Computed values

amorphous HfO2 with 6.7 OH per nm², reaction GeCl4 → GeCl3* + Cl*, 1.19 nm² cell, gas at 10 Pa | transition-state theory on ωB97M-V//r2SCAN+rVV10 (remark: r2SCAN+rVV10 missed its lab check on sticking probabilities; a higher saddle may lie on the way; a lower path may exist; one patch of a glass that a learned potential made; the product can fall back, so it assumes a further step that takes 1 s; with estimated vibrations) | log10 of the net rate per site in s⁻¹, ignoring competing reactions (150 °C) 2.4 | log10 of the net rate per site in s⁻¹, ignoring competing reactions (250 °C) -0.1 | log10 of the net rate per site in s⁻¹, ignoring competing reactions (350 °C) -2.3 | log10 of the net rate per site in s⁻¹, ignoring competing reactions (450 °C) -3.9
OH-terminated amorphous SiO2 (4.1 OH nm⁻²), reaction O-H* + GaMe3 → O-GaMe2* + CH4 (GaMe3 = trimethylgallium) at a full inhibitor layer of (dimethylamino)trimethylsilane (bound by SiMe3(NMe2) + H* → SiC3H9* + C2H7N; 2.8 per nm²), less one molecule per cell,, 1.45 nm² supercell, gas pressure 10 Pa | transition-state theory on HSE06-D3(BJ)//r2SCAN+rVV10 (remark: not checked against measurements; one patch of a glass that a learned potential made; the slab has a lower form; with estimated vibrations) | log10 of the net rate per site in s⁻¹, ignoring competing reactions (150 °C) -5.8 | log10 of the net rate per site in s⁻¹, ignoring competing reactions (250 °C) -5.0 | log10 of the net rate per site in s⁻¹, ignoring competing reactions (350 °C) -4.5
bare Cu(111), reaction [C6H6N]* + Hf(OiPr)4 → OiPr* + [C6H6N]Hf(OiPr)3 (Hf(OiPr)4 = tetraisopropoxohafnium) at a full inhibitor layer of aniline (bound by aniline → C6H6N* + ½ H2; 5.4 per nm²), 1.48 nm² cell, gas at 10 Pa | transition-state theory on optB88-vdW//r2SCAN+rVV10 (remark: not checked against measurements; a surface atom is drawn up, over an unknown barrier; an inhibitor lifts off the surface, over an unknown barrier; an unconfirmed saddle; the product can fall back, so it assumes a further step that takes 1 s; with estimated vibrations) | log10 of the net rate per site in s⁻¹, ignoring competing reactions (150 °C) -16.3 | log10 of the net rate per site in s⁻¹, ignoring competing reactions (250 °C) -16.4
clean ruthenium (0001) surface, reaction [C5H7O2]* + Ru(tmm)(CO)3 → [C5H7O2]Ru(tmm)(CO)2* + CO (Ru(tmm)(CO)3 = tricarbonyl(trimethylenemethane)ruthenium) at a full inhibitor layer of acetylacetone (enol) (bound by Hacac → C5H7O2* + ½ H2; 2.5 per nm²), less one molecule per cell,, 1.57 nm² supercell, gas pressure 10 Pa | transition-state theory on r2SCAN+rVV10 (remark: not checked against measurements; a higher saddle may lie on the way; from a constrained structure, not a true saddle; other bonds change too; the top may be a constrained point on the way into the layer; with estimated vibrations) | log10 of the net rate per site in s⁻¹, ignoring competing reactions (150 °C) 1.9 | log10 of the net rate per site in s⁻¹, ignoring competing reactions (250 °C) 1.4 | log10 of the net rate per site in s⁻¹, ignoring competing reactions (350 °C) 1.1
bare W(110), reaction [C4H9S]* + HfCpCl3 → Cl* + [C4H9S]Hf(C5H5)Cl2 (HfCpCl3 = trichloro(cyclopentadienyl)hafnium) at a full inhibitor layer of butanethiol (bound by BuSH → C4H9S* + ½ H2; 6.1 per nm²), 1.48 nm² cell, gas at 10 Pa | transition-state theory on rev-vdW-DF2//r2SCAN+rVV10 (remark: not checked against measurements; an inhibitor lifts off the surface, over an unknown barrier; from a constrained structure, not a true saddle; includes a rearrangement of the surface; the final products' energy is unknown; the top may be a constrained point on the way into the layer; with estimated vibrations) | log10 of the net rate per site in s⁻¹, ignoring competing reactions (150 °C) -32.4 | log10 of the net rate per site in s⁻¹, ignoring competing reactions (250 °C) -26.6 | log10 of the net rate per site in s⁻¹, ignoring competing reactions (350 °C) -22.6
bare (100) face of TiN, reaction Ru(acac)2(CO)2 → C12H13O6Ru* + H* (by C-H scission, with the H going to the surface's N; Ru(acac)2(CO)2 = bis(acetylacetonato)dicarbonylruthenium) at a full inhibitor layer of butanethiol (bound by BuSH → C4H9S* + ½ H2; 5.6 per nm²), less one molecule per cell,, 1.78 nm² supercell, gas pressure 10 Pa | transition-state theory on r2SCAN+rVV10 (remark: not checked against measurements; from a constrained structure, not a true saddle; its electronic state is in doubt; the final products' energy is unknown; the reference layer relaxed to a lower form; with estimated vibrations) | log10 of the net rate per site in s⁻¹, ignoring competing reactions (150 °C) -53.0 | log10 of the net rate per site in s⁻¹, ignoring competing reactions (250 °C) -43.9 | log10 of the net rate per site in s⁻¹, ignoring competing reactions (350 °C) -37.7